Calculated properties

Calculations on an individual Sn atom on an uncovered InAs(110) substrate with transition-state theory on rev-vdW-DF2 with r²SCAN+rVV10's prefactor (remark: the same calculation in r2SCAN+rVV10 missed its lab check on barriers; the adatom is metastable, as it's lower once it enters or rearranges the surface) yield a per-path rate constant for hopping in the lowest-barrier direction at 25 °C of 410000 s⁻¹, a per-path rate constant for hopping in the lowest-barrier direction at 100 °C of 8.9e+06 s⁻¹, a per-path rate constant for hopping in the lowest-barrier direction at 250 °C of 2.9e+08 s⁻¹ and a per-path rate constant for hopping in the lowest-barrier direction at 400 °C of 2e+09 s⁻¹. Calculations on the short-circuited TiN(111)/wz-AlN(0001)/TiN(111) heterostructure with each electrode terminated by its Ti plane (8 cation planes thick, rock-salt TiN strained to fit the film, abrupt single-domain model, with 1/3 N added for each outermost cation at its top interface, polarized toward the top interface) with r²SCAN+rVV10 (remark: not checked against measurements) yield an out-of-plane electric field in the film (negative when opposite to the polarization) of 5.2 MV/cm. Calculations on a complex of an arsenic-for-nitrogen substitution and a boron-for-gallium substitution in gallium mononitride (charge +1, spin 1/2, about Cs symmetry, nucleus: N with 4 Ga at 1.93 to 1.96 Å, 3.38 Å from the atom with the most spin, mean of 2 alike) with DD-PBE0 on HSE06 geometries yield an isotropic ¹⁴N hfcc of 3.88 MHz, a dipolar hyperfine coupling T of ¹⁴N (A∥ = A_iso + 2T) of 1.96 MHz, a C_Q(¹⁴N) of 0.37 MHz and a Voronoi spin population of the atom of 0.037 electrons. With RPBE on rescaled rev-vdW-DF2 geometries, we obtain for one substitutional platinum atom on the molybdenum sublattice 4.6 Å below the hexagonal MoSi2(10-11) surface terminated by silicon (remark: the same calculation in rev-vdW-DF2 missed its lab check on pure metals) an E_sub (Pt replacing Mo, solid Pt and Mo as references) of 1.21 eV. Calculations on the surface reaction Mo(NH3)P(PF3)4(ads) → Mo(NH3)(PF3)4(ads) + P(ads) on the Mo/N-terminated (001) plane of β-Mo2N with rev-vdW-DF2 (remark: this method missed its lab check) yield an E_TS − E_IS, with the adsorbed reactant as initial state of 0.82 eV. Calculations on F on O's site next to Ga on Al's site in α-Al2O3 in R-3c (charge 0, spin 1/2, about C1 symmetry, nucleus: O with 3 Al at 1.82 to 1.94 Å and 1 Ga at 1.93 Å, 1.93 Å from the atom with the most spin) with hybrid DFT (HSE06) (remark: this charge is never the stable one) yield an integrated p spin density inside the atomic PAW sphere of 0.061 electrons. With DFT (r2SCAN), we obtain for Al on Zr's site next to La on Zr's site in monoclinic ZrO2 in P21/c (charge -2) a Bader charge of one O atom 4.0 Å from the defect center of -1.35 e and a Bader charge of one O atom 4.3 Å from the defect center of -1.36 e. Calculations on RuF5 adsorbed on the Al/Ru-terminated RuAl(110) surface with rev-vdW-DF2 (remark: this method missed its lab check on binding energies) yield a harmonic Gibbs free energy of adsorption at 10 Pa and 200 °C of -4.02 eV, a harmonic Gibbs free energy of adsorption at 10 Pa and 300 °C of -3.74 eV and a harmonic Gibbs free energy of adsorption at 10 Pa and 400 °C of -3.46 eV. With hybrid DFT (HSE06), we obtain for an O atom (bonded to 1 Si at 1.60 Å and 1 Hf at 2.00 Å with an angle of 129°; 8.1 Å from the defect's centre; 0.9 Å into the amorphous SiO2 from the other interface) at interstitial H (charge -1; 4.7 Å into the amorphous SiO2 from the interface) in a stack of monoclinic HfO2(001) on amorphous SiO2 (remark: one small model of the interface) an IAO-derived net atomic charge q(O) in the ground state of -0.85 e. With r²SCAN on HSE06 geometries, we obtain for a tungsten-for-gallium substitution in gallium monoarsenide (charge +1, spin 1, about Td symmetry, nucleus: Ga with 4 As at 2.45 to 2.46 Å, 8.01 Å from the atom with the most spin, mean of 12 alike) a Voronoi spin population of the atom of 0.002 electrons. Calculations on single Re atom on free-standing ML 1T-PtS2 with a top-bottom S vacancy pair at the shortest possible separation (at the lowest-energy site) with r²SCAN+rVV10 (remark: a lower state that displaces an atom of the sheet isn't counted) yield a magnitude of z relative to the sheet midplane of 0.66 angstrom, a Bader partial charge of rhenium of 1.17 e, a μ_Re (Hirshfeld) of 1.27 Bohr magnetons, a total spin magnetic moment of 3 Bohr magnetons, a minimum Re–S distance of 2.24 angstrom and a minimum Re–Pt distance of 2.50 angstrom. With r²SCAN with HSE06 band edges, we obtain for interstitial Zn in Ga7AlAs8 in F-43m (an ordered alloy, in the growth that favours it most, with chemical potentials relative to the elements of 0 eV for Zn) (remark: a lower state may be missing; not checked against measurements) a defect formation energy ΔH_D,q (q = +2, E_F = E_V) of 0.87 eV, a defect formation energy ΔH_D,q (q = +1, E_F = E_V) of 1.83 eV and a formation energy for E_F in the middle of the band gap of 2.35 eV. Calculations on the elementary step Mo(CH2CHCHCH2)3* → Mo(CH2CHCHCH2)2(CH2CHCCH2)* + H* on CH2CHCHCH2-covered Mo(110) with 1.7 preadsorbed CH2CHCHCH2 per nm² (lateral cell area: 1.75 nm²) with r²SCAN+rVV10//rev-vdW-DF2 (remark: the same calculation in rev-vdW-DF2 missed its lab check on clean surfaces' barriers) yield an E_TS − E_IS, with the adsorbed reactant as initial state of 0.72 eV. With HSE06 + one-dimensional multiphonon theory, we obtain for a complex of a tungsten-for-indium substitution and a gallium vacancy in indium gallium zinc oxide in P2/m, monoclinic (ordered-cation cell, In site, coordination number 6 (O), d_avg = 2.19 Å, M = 0 μB (q = 0), M = 1 μB (q = -1), metastable at q = 0) (remark: the same atoms are lower as another defect; such values missed their lab check badly, and real capture can be far faster) an electron trapping cross-section at 300 K, direct multiphonon mechanism, trap charge 0 before capture of 3e-18 cm², an electron trapping cross-section at 150 K, direct multiphonon mechanism, trap charge 0 before capture of 6.9e-21 cm², an electron trapping cross-section at 450 K, direct multiphonon mechanism, trap charge 0 before capture of 2.8e-17 cm², a nonradiative electron capture coefficient at 300 K, direct multiphonon emission, for a center initially in charge state 0 of 7e-11 cm³/s and an activation energy of the electron capture cross-section near 300 K, charge state 0 of 0.17 eV. With PBEsol on r²SCAN geometries, we obtain for Hf in solid solution in iridium(IV) oxide in P4_2/mnm, tetragonal (Δμ_i ≤ 0 and vacancy E_f ≥ 0 as the only bounds on the rich limits, no limits from other compounds) (remark: the same calculation in r2SCAN missed its lab check; this route is in doubt) an Ir-rich equilibrium activation enthalpy of diffusion via V_Ir, with its most stable site as the zero of energy of 7.64 eV and an equilibrium activation energy Q for diffusion via Ir vacancies in the O-rich limit, measured from its lowest-energy site of 4.98 eV. Calculations on gaseous SiH2(thf) (name: dihydrido(tetrahydrofuran)silicon) with G0W0@ωB97X-D3(BJ)//ωB97X-D3(BJ) yield a binding energy of the occupied level numbered 1 from the HOMO, degenerate sets counted once of 7.5 eV, a binding energy of the occupied level numbered 2 from the HOMO, degenerate sets counted once of 10.5 eV, a binding energy of the occupied level numbered 3 from the HOMO, degenerate sets counted once of 11.8 eV, a binding energy of the occupied level numbered 4 from the HOMO, degenerate sets counted once of 13.1 eV, a binding energy of the occupied level numbered 5 from the HOMO, degenerate sets counted once of 13.2 eV and a binding energy of the occupied level numbered 6 from the HOMO, degenerate sets counted once of 13.6 eV.